Simulation summary

Crystal & Space group & Case & Functional & Remark & Resonance frequency for phonon scattering [THz] \\
\hline
C & Fd-3m & interstitial B, charge -1 & HSE06 (partly with r²SCAN force constants) + T-matrix & not checked against measurements; from a small supercell, whose images affect the defect strongly & 12 \\